Simulation summary

[r2SCAN + T-matrix] zinc-blende GeSi (F-43m), Y on Si's site, ordered model, charge +1, Y relaxed off the site (remark: not checked against measurements; rough, as its electronic state depends on the k-points; the real, disordered material conducts heat much less well; sensitive to a small gap between the defect's levels): lowest resonant phonon-scattering frequency, sharp or broad, from the scattering phase shifts = 1.4 THz
[r2SCAN+rVV10 on rev-vdW-DF2 geometries] bare rutile SnO2(110), ordered monolayer of the phosphonic acid C11H25O4P (R-PO(OH)2 → RPO3H* + H*, R = 11-hydroxyundecyl, H* on a surface anion) (remark: not checked against measurements; sensitive to the slab's thickness; a small difference, which magnifies errors; at one density or more, not every molecule is bonded to the surface; at one density or more, a proton has passed between the heads, so the equation gives their average form): grafting energy per additional molecule between grafting densities of 3.11 and 4.66 nm⁻² (negative = favourable) = -2.3 eV
[rev-vdW-DF2] clean W(110), ordered monolayer of the phosphonic acid C7H9O3P (R-PO(OH)2 → RPO3H* + ½ H2, R = benzyl), coverage 3.54 molecules nm⁻², 1 per surface cell: average number of bonds formed with the substrate = 3 per molecule, average length of the bonds between the molecule's oxygen and surface tungsten = 2.27 Å
[r2SCAN] a-InGaZnO (In:Ga:Zn = 10:1:1), Ga atom (bonded to 4 O; to 5 O without the defect; 3.19 Å from the defect) at interstitial H (charge -1; as a hydroxyl; nearest metals In at 2.4 Å, In at 2.5 Å, In at 2.7 Å, In at 2.9 Å and Ga at 3.2 Å) (remark: not checked against measurements; a learned potential made the glass; it may ionize in a larger cell; metals trap two of the electrons, and in HSE06 such forms are almost never as stable as charge +1; includes a lasting rearrangement of the glass; without the cell's charged background, about 0.2 eV higher per unit of positive charge; with the core hole its sign may differ): initial-state Ga 1s core-level binding energy shift relative to the Ga average in the defect-free film = 0.02 eV, Ga 1s binding energy shift without final-state effects, relative to the same atom in the absence of the defect = -0.02 eV